Calculated properties

compound, space group, method, result
monoclinic K₃Ag₂ intermetallic, "C2/c, No. 15", r2SCAN+rVV10, spin polarization P of the electric current (P < 0 for minority spin) 0.00 %; rms Fermi velocity 4.84 10⁵ m/s; lowest plasma frequency ω_p along any direction 2.13 eV; resistivity–mean free path product 42.9 10⁻¹⁶ Ω m²; best-axis ρλ product 34.4 10⁻¹⁶ Ω m²; (ρλ)_max (worst axis) 52.0 10⁻¹⁶ Ω m²
cubic Lu₃Au₃Bi₄ intermetallic, "I4̄3d, No. 220", HSE06, "aa component of the lattice thermal conductivity tensor at 300 K (phonon Boltzmann equation, DFT-HSE06) 0.89 W m-1 K-1; phononic thermal conductivity κ_ph parallel to the crystallographic b axis at 300 K from the BTE at the HSE06 level 0.89 W m-1 K-1; lattice part of the thermal conductivity parallel to c at 300 K (Boltzmann transport theory, HSE06 hybrid DFT) 0.89 W m-1 K-1; phonon MFP at 50% of cumulative κ_L at 300 K from the HSE06 Boltzmann transport equation 30.6 nm; direction-averaged LTC in the isotopically pure limit at 300 K (phonon BTE at the HSE06 level) 0.89 W m-1 K-1; four-phonon scattering fraction for heat-carrying phonons at 300 K (BTE, HSE06) 6.4 %"
tetragonal La₄Mg intermetallic, "I4/m, No. 87", r2SCAN, net magnetization 0.0 Bohr magnetons per atom
orthorhombic barium palladium antimonide BaPd₃Sb, "Imma, No. 74", r2SCAN, density 7.99 g cm⁻³; signed distance to the hull of all other phases (positive above) 41 meV per atom; cohesive energy 4.08 eV atom⁻¹; DOS at the Fermi level 0.34 per eV per atom